Calculated properties

r²SCAN+rVV10 predicts that GaN (wurtzite), Mg content 16.7% and Si content 16.7% of cation sites (stress-free, one quasi-random Ga32Mg8Si8N48 cell) (remark: not checked against measurements) has a longitudinal sound speed along c at open circuit of 8.45 km/s.
DFT (r2SCAN) predicts that boron-doped wurtzite AlN (8.33% of cation sites) ((0001) film at 0% biaxial strain, one quasi-random Al44B4N48 cell) (remark: not checked against measurements) has a longitudinal sound speed along c at open circuit of 11.23 km/s.
DFT-PBEsol predicts that yttrium-doped wurtzite GaN (8.33% of cation sites) ((0001) film at 0% biaxial strain, one quasi-random Ga44Y4N48 cell) (remark: not checked against measurements) has a longitudinal sound speed along c at open circuit of 7.36 km/s.
DFT (LDA) gives scandium-doped wurtzite GaN (33.3% of cation sites) ((0001) film at +1% biaxial strain, one quasi-random Ga32Sc16N48 cell) (remark: not checked against measurements) a longitudinal sound speed along c at open circuit of 6.85 km/s.
DFT (r2SCAN) predicts that gallium-doped wurtzite Al₀.₇₅Sc₀.₂₅N (16.7% of cation sites) ((0001) film at -3% biaxial strain, one quasi-random Al28Sc12Ga8N48 cell) (remark: not checked against measurements) has a longitudinal sound speed along c at open circuit of 9.44 km/s.
DFT (r2SCAN) gives AlN (wurtzite), Mg content 8.33% and Ti content 8.33% of cation sites ((0001) film at +3% biaxial strain, one quasi-random Al40Mg4Ti4N48 cell) (remark: not checked against measurements) a longitudinal sound speed along c at open circuit of 9.46 km/s.
DFT (r2SCAN) predicts that AlN (wurtzite), Mg content 4.17% and V content 2.08% of cation sites (stress-free, one quasi-random Al45Mg2VN48 cell) has a longitudinal sound speed along c at open circuit of 10.85 km/s.
r²SCAN+rVV10 predicts that wurtzite AlN with Mg on 25% of the cation sites and Zr on 25% of the cation sites (stress-free, one quasi-random Al24Mg12Zr12N48 cell) has a longitudinal sound speed along c at open circuit of 7.80 km/s.
DFT (r2SCAN) gives GaN (wurtzite), Mg content 8.33% and Zr content 8.33% of cation sites (stress-free, one quasi-random Ga40Mg4Zr4N48 cell) (remark: not checked against measurements) a longitudinal sound speed along c at open circuit of 7.60 km/s.
DFT (r2SCAN) gives scandium-doped wurtzite GaN (8.33% of cation sites) ((0001) film at 0% biaxial strain, one quasi-random Ga44Sc4N48 cell) (remark: not checked against measurements) a longitudinal sound speed along c at open circuit of 7.84 km/s.
DFT (LDA) gives GaN (wurtzite), Mg content 8.33% and Zr content 8.33% of cation sites ((0001) film at -2% biaxial strain, one quasi-random Ga40Mg4Zr4N48 cell) (remark: not checked against measurements) a longitudinal sound speed along c at open circuit of 7.84 km/s.
r²SCAN+rVV10 predicts that wurtzite GaN with substitutional Be (2.08% of cations) and substitutional O (2.08% of anions) (stress-free, one quasi-random Ga47BeN47O cell) (remark: not checked against measurements) has a longitudinal sound speed along c at open circuit of 8.19 km/s.
DFT (r2SCAN) gives AlN (wurtzite), Ga content 8.33% and Lu content 8.33% of cation sites (stress-free, one quasi-random Al40Ga4Lu4N48 cell) a longitudinal sound speed along c at open circuit of 9.18 km/s.
r²SCAN+rVV10 gives wz-AlN containing substitutional C and O at anion-site fractions of 4.17% and 4.17%, respectively (stress-free, Al48C2N44O2 cell) a longitudinal sound speed along c at open circuit of 11.00 km/s.
r²SCAN+rVV10 predicts that gallium-doped wurtzite AlN (66.7% of cation sites) (stress-free, one quasi-random Ga32Al16N48 cell) has a longitudinal sound speed along c at open circuit of 8.90 km/s.
DFT (LDA) gives AlN (wurtzite), Ca content 16.7% and Zr content 16.7% of cation sites (stress-free, one quasi-random Al32Ca8Zr8N48 cell) a longitudinal sound speed along c at open circuit of 8.02 km/s.
r²SCAN+rVV10 gives wurtzite AlN co-doped with 25% Mg and 25% Zr on the cation sublattice, with the dopants forming complete columns along the c axis (stress-free, Al24Mg12Zr12N48 cell) a longitudinal sound speed along c at open circuit of 8.14 km/s.
DFT (LDA) gives AlN (wurtzite), Mg content 16.7% and Zr content 16.7% of cation sites ((0001) film at 0% biaxial strain, one quasi-random Al32Mg8Zr8N48 cell) (remark: not checked against measurements) a longitudinal sound speed along c at open circuit of 8.49 km/s.
DFT (r2SCAN) gives GaN (wurtzite), Zn content 25% and W content 8.33% of cation sites (stress-free, one quasi-random Ga32Zn12W4N48 cell) (remark: not checked against measurements; the gap is narrow, which makes responses unsure) a longitudinal sound speed along c at open circuit of 7.01 km/s.
DFT (r2SCAN) gives AlN (wurtzite), Mg content 16.7% and Si content 16.7% of cation sites ((0001) film at 0% biaxial strain, one quasi-random Al32Mg8Si8N48 cell) (remark: not checked against measurements) a longitudinal sound speed along c at open circuit of 10.73 km/s.
r²SCAN+rVV10 predicts that indium-doped wurtzite AlN (16.7% of cation sites) ((0001) film at +1% biaxial strain, one quasi-random Al40In8N48 cell) (remark: not checked against measurements) has a longitudinal sound speed along c at open circuit of 9.41 km/s.
DFT (LDA) predicts that GaN (wurtzite), Sc content 50% of all cation sites, adjacent basal planes filled in turn by Sc (stress-free, Ga24Sc24N48 cell) (remark: not checked against measurements) has a longitudinal sound speed along c at open circuit of 7.34 km/s.
hybrid DFT (HSE06) predicts that gadolinium-doped wurtzite Ga₀.₇₅Sc₀.₂₅N (8.33% of cation sites) (stress-free, one quasi-random Ga32Sc12Gd4N48 cell) (remark: not checked against measurements) has a longitudinal sound speed along c at open circuit of 6.77 km/s.
DFT-PBEsol predicts that wurtzite GaN with Gd on 16.7% of the cation sites ((0001) film at 0% biaxial strain, one quasi-random Ga40Gd8N48 cell) (remark: not checked against measurements) has a longitudinal sound speed along c at open circuit of 6.55 km/s.
hybrid DFT (HSE06) gives lanthanum-doped wurtzite Al₀.₈₃Sc₀.₁₇N (12.5% of cation sites) (stress-free, one quasi-random Al34Sc8La6N48 cell) a longitudinal sound speed along c at open circuit of 8.22 km/s.
DFT (r2SCAN) predicts that wurtzite AlN with substitutional Si (4.17% of cations) and substitutional C (4.17% of anions) (stress-free, one quasi-random Al46Si2C2N46 cell) has a longitudinal sound speed along c at open circuit of 11.20 km/s.
DFT-PBEsol predicts that wurtzite AlN with Li on 2.08% of the cation sites and Si on 4.17% of the cation sites (stress-free, one quasi-random Al45Si2LiN48 cell) has a longitudinal sound speed along c at open circuit of 10.74 km/s.
DFT-PBEsol gives wurtzite GaN with Lu on 33.3% of the cation sites ((0001) film at +1% biaxial strain, one quasi-random Ga32Lu16N48 cell) (remark: not checked against measurements) a longitudinal sound speed along c at open circuit of 5.49 km/s.
r²SCAN+rVV10 predicts that wurtzite AlN with Sc on 8.33% of the cation sites ((0001) film at +1% biaxial strain, one quasi-random Al44Sc4N48 cell) (remark: not checked against measurements) has a longitudinal sound speed along c at open circuit of 10.27 km/s.
DFT (LDA) gives the wurtzite polymorph of Zn₀.₆₇Mg₀.₃₃O with S substituting for 4.17 of every 100 anions (stress-free, one quasi-random Zn32Mg16O46S2 cell) (remark: not checked against measurements) a longitudinal sound speed along c at open circuit of 6.81 km/s.
DFT (LDA) gives boron-doped wurtzite AlN (16.7% of cation sites) ((0001) film at +3% biaxial strain, one quasi-random Al40B8N48 cell) (remark: not checked against measurements) a longitudinal sound speed along c at open circuit of 10.58 km/s.
DFT-PBEsol predicts that GaN (wurtzite), Ca content 12.5% and Sn content 12.5% of cation sites (stress-free, one quasi-random Ga36Ca6Sn6N48 cell) (remark: not checked against measurements; the gap is narrow, which makes responses unsure) has a longitudinal sound speed along c at open circuit of 6.94 km/s.